Within PBEsol + spin-orbit coupling, Ir2Si [Pnma] is found to have a bulk resistivity at room temperature of 66 μΩ·cm.